Crystal  Symmetry  Case  Functional  Remark  Result
Ta5N6  P63/mcm  Ge on Ta's site, the lowest of the inequivalent sites  PBEsol on r²SCAN geometries  not checked against measurements  Ge impurity formation energy, referenced to bulk Ge and bulk Ta 3.58 eV
amorphous 4:1:1 indium-gallium-zinc oxide  -  O atom (bonded to 3 In; 3.07 Å from the defect) at an O vacancy holding one H (charge -1; as H on metal; the missing O was bonded to 4 In; nearest metals In at 1.9 Å, In at 1.9 Å, In at 2.2 Å, In at 2.7 Å and In at 3.9 Å)  r²SCAN  such values missed their lab check; a learned potential made the glass; it may ionize in a larger cell; metals trap two of the electrons, and in HSE06 such forms are almost never as stable as charge +1  NQCC C_Q for ¹⁷O 5.26 MHz; quadrupolar asymmetry 0.53
clean wurtzite ZnO(10-10)  -  O atom (bonded to Mo) of intact adsorbed MoO2Cl2, 0.75 nm⁻² coverage  r²SCAN ΔSCF on r²SCAN+rVV10 geometries  not checked against measurements; partly dissociated, with a bond stretched by over 18%; at best metastable, as a reacted form is lower  initial-state term of ΔEB(O 1s) relative to O attached to Mo in MoO2Cl2 gas -0.34 eV
a single Pt adatom at a B step (with a triangular microfacet) of Zr(0001)  -  -  RPBE  the same calculation in r2SCAN+rVV10 missed its lab check on metal adatoms; the program warned about an electronic state; the slab's magnetism may be an artefact  Ead at the lower side of the step edge (isolated-atom reference, negative = stable) -6.890 eV
substitutional Ta on the W site in amorphous W36Si14N50  -  site-averaged  PBEsol on r²SCAN geometries  not checked against measurements; a learned potential made the glass  ΔE_sub, reference: bulk Ta, bulk W -1.15 eV
Pb-substituted perovskite BaTiO3 (2 Pb on Ba sites per 8 formula units)  -  single SQS realization, lattice and atoms fully relaxed at zero pressure, Cm, axes apc ≤ bpc ≤ cpc  r²SCAN+rVV10  this method missed its lab check; the cell is polar, so this may be a frozen ferroelectric's response  soft-mode frequency (E ∥ a) 56 cm^-1; soft-mode wavenumber along b 56 cm^-1; c-axis soft-mode frequency 56 cm^-1; fraction of the a-axis ionic permittivity due to the soft mode 0.11; Δε_soft/ε_ion along b 0.11; soft-mode fraction of the ionic dielectric constant along c 0.34
individual O atom on an uncovered InAs(110) substrate  -  -  transition-state theory on rev-vdW-DF2 with r²SCAN+rVV10's prefactor  the same calculation in r2SCAN+rVV10 missed its lab check on barriers; the saddle lies beneath the surface; the prefactor is assumed, and may be tenfold off  adatom hop rate per path along the easy diffusion direction at 25 °C 9e-11 s⁻¹; adatom hop rate per path along the easy diffusion direction at 100 °C 3.6e-06 s⁻¹; adatom hop rate per path along the easy diffusion direction at 250 °C 0.66 s⁻¹; adatom hop rate per path along the easy diffusion direction at 400 °C 550 s⁻¹
rutile (TiO2)  -  V_Ti, N↑ − N↓ equivalent to 2 μB at q = 0 and 1 μB at q = -1  HISS  one charge is never the lowest (negative U); one vibration describes it poorly; depends on the cell's size; such barriers missed their lab check, and real ones can be far lower  classical electron capture barrier at charge 0 from the configuration coordinate diagram 0.05 eV; Eb (Marcus), electron capture, q = 0 0.03 eV
zinc-blende GaAs  -  V_As–B_Ga pair, spin-polarized, total moment 0 μB at charge state +1 and 1 μB at charge state 0, not the lowest-energy structure but a metastable one at charge state 0  HSE  from an extrapolated curve; such barriers missed their lab check, and real ones can be far lower  classical hole-capture energy barrier from the crossing of the configuration-coordinate curves, initial charge 0 0.76 eV
uncovered (110) face of molybdenum  -  band of the symmetric Mo-F stretch of F bonded to three Mo (one mode per cell) at the reacting site before the step WF5* → WF4* + F* (earlier: WF6 dissociates at its bond to F), cell area 1.1 nm²  rev-vdW-DF2  not checked against measurements  IR intensity per cell with the field normal to the surface 1.9 km/mol
hydroxylated monoclinic HfO2(-111) surface (2.3 terminal OH/nm², 2.3 bridging OH/nm²)  -  N atom (bonded to 2 H and C, and to Hf of the surface; donating an H bond to O) of intact adsorbed tBuNH2, 0.76 nm⁻² coverage  r²SCAN+rVV10  -  d_min(N–H) 1.02 Å; largest bonded N–H distance 1.03 Å; bonded N–C distance 1.50 Å; bond length between adsorbate N and surface Hf 2.41 Å; H···acceptor distance of the hydrogen bond donated to O 1.88 Å; height along the surface normal, measured from the adsorbate-free slab's topmost heavy atom 0.5 Å
α-cristobalite SiO2(101) slab with a surface F density of 4.9 atoms/nm²  -  C atom (bonded to H, O and 2 C) of intact adsorbed AlMe2(OiPr), 0.61 nm⁻² coverage  HSE06 ΔSCF on r²SCAN+rVV10 geometries  not checked against measurements  ΔBE(C 1s) vs. C bonded to H, O and 2 C in AlMe2(OiPr)(g) 1.43 eV
hydroxyl-covered (0001) face of alpha-Al2O3 with 15.3 bridged OH groups/nm²  -  band of the bend of OH bonded to two Al (mixed with the Si-O stretch of O bonded to two Al and Si; the 2nd highest in wavenumber of 3 such; one mode per cell) at the reacting site before the step O-SiMe3* + Al2Me6 → O-Al2Me5* + SiMe4 (earlier: SiMe3(NMe2) binds at O-H and loses NMe2 as HNMe2), cell area 1.4 nm²  r²SCAN+rVV10  -  contrib. of named motion to band 50 %
BN  F-43m  interstitial Co, in the lowest form on its migration path  GGA-PBEsol  a rival form or path lies close; not checked against measurements  ΔV_rel (q = +1, EF = EV) 14.8 Å^3; Ω_rel for q = +1 with EF at the conduction-band minimum 15.3 Å^3
bixbyite In2O3  Ia-3  Se on O's site, net spin 1 μB at charge +3 and 0 μB at charge +2, in a metastable form at charge +2  HISS  it has rearranged away from the named sites; one charge is never the lowest (negative U); the host also self-traps holes; such values missed their lab check  vertical photoluminescence energy for hole capture at charge +2 0.29 eV; vertical valence-band-to-defect transition energy, initial charge +3 2.91 eV
cyclo[CH2CH2CH2CH2CH2]* → cyclo[CH2CH2CH2CH2CH]* + H* on the Al-terminated (100) surface of NiAl  -  -  harmonic transition-state theory on rev-vdW-DF2  this method missed its lab check on barriers  200 °C forward rate constant, log10(k/s⁻¹) 4.6; 300 °C forward rate constant, log10(k/s⁻¹) 5.8; 400 °C forward rate constant, log10(k/s⁻¹) 6.7; log10 of the reverse rate constant in s⁻¹ at 300 °C, per site at unit coverages 0.3; reactive sticking coefficient at 300 °C (log10) -6.4
wet-chemical oxidation of the Ge-Ge bond in a GeH2(GeH3)-GeH3 cluster representing germanium by aqueous HO2⁻  -  etchant conc. 1 M, single-step oxidation, 4 added explicit H₂O  ωB97M-V/C-PCM//B3LYP-D4  this method missed its lab check; probably too high, as this functional overestimates saddles with a long O-O bond; ωB97M-V's barriers for Ge and SiGe are far above those from measured etch rates  Gibbs energy of activation at 25 °C taken as the largest increase from the reactants or any preceding minimum 113.7 kJ mol⁻¹; log10(k_Eyring/s⁻¹) per bond at 25 °C with 1 mol/L etchant -7.1
ligand redistribution MoHF5(g) + AlH3(g) → MoH2F4(g) + AlH2F(g)  -  -  ωB97X-D3(BJ)  a species has a lower, rearranged form  reaction entropy change ΔS at 298 K and a pressure of 1 bar 17.7 J/(mol K); ZPE correction to ΔH_rxn 2.9 kJ mol⁻¹
Ir_i in amorphous La2Hf2O7  -  defect charge -1, energetically preferred site of each cell, arithmetic mean over cells  r²SCAN  this method missed its lab check; a learned potential made the glass  distance from Ir to its nearest neighbor 2.04 Å
uncovered (0001) face of ruthenium  -  band of the in-plane vibration of H bonded to three Ru (the lower in wavenumber of 2 such; one mode per cell) at the reacting site before the step SiH3* → SiH2* + H* (earlier: SiH4 dissociates at its bond to H), cell area 1.0 nm²  GGA-PBEsol  such values missed their lab check in r2SCAN+rVV10; other bonds also changed, which the equation doesn't show  vibrational frequency in the harmonic approximation 715 cm^-1
dissociation of adsorbed Si2Cl6 into 2 adsorbed SiCl3 on the Si-terminated TaSi2(10-12) surface precovered with 15.7 F per nm²  -  surface cell area 1.53 nm²  r²SCAN+rVV10//rev-vdW-DF2  the same calculation in rev-vdW-DF2 missed its lab check on clean surfaces' barriers; the layer has a lower arrangement that the search missed; the barrier may be far too high, as the path may not begin at the reactant's lowest pose; the surface itself rearranges; counts from the reactant's rearranged layer; the top may be too high, as its layer is in a higher form than the reactant's; the search may have missed a lower arrangement of the layer; may include a further rebuilding of the surface; further bonds break past the saddle  TS energy vs. gas-phase reactant 4.02 eV; TS energy shift, covered minus clean surface, gas-referenced 3.65 eV
gas-phase DEA channel YCl2(NiPr2) + e⁻ → YCl2 + NiPr2⁻  -  -  r²SCAN-D4//ωB97X-D3(BJ)  not checked against measurements  thermodynamic threshold energy at 0 K 3.08 eV
PtSSe (S-Pt-Se from the bottom) on PtS2 bilayer in AbC BcA stacking  -  registry given bottom first, anions in caps, strained to a shared lattice constant a  HSE06 on r²SCAN+rVV10 geometries  not checked against measurements  calculated energy band gap 1.75 eV
gas-phase dissociative ionization e⁻ + Si(OMe)3(acac) → Si(OMe)2(acac)⁺ + OCH3 + 2 e⁻  -  acac: acetylacetonato  PBE0-D3(BJ)//ωB97X-D3(BJ)  not checked against measurements  thermodynamic threshold energy at 0 K 8.32 eV